Computed values

- NASICON-type KHf2P3O12: r2SCAN ΔHf -3.00 eV/atom
- tetragonal AuIr2Sc3 (P4/mmm): r2SCAN Re εr at 633 nm wavelength -6.4, optical dielectric constant (imaginary part, 633 nm) 11
- monoclinic HfCu2Ba2Se5 (C2/m): r2SCAN+rVV10 m*_DOS (electrons) 0.63 m₀, conduction-band effective DOS at 300 K 1.2e+19 cm⁻³, energy difference between the first and second conduction bands 1.39 eV, valence-band hole effective mass 0.64 m₀, density of states effective mass of holes 0.70 m₀, effective DOS Nv (T = 300 K) 1.5e+19 cm⁻³
- MnAlGe (Pnma): r2SCAN electric field gradient Vzz at Mn -3.05 ×10²¹ V/m², asymmetry parameter η of the Mn EFG tensor 0.48, magnitude of CQ(Mn) 24.3 MHz, Mn NQR frequency ν_NQR (highest line) 7.01 MHz, electric field gradient Vzz at Al 1.69 ×10²¹ V/m², asymmetry parameter η of the Al EFG tensor 0.17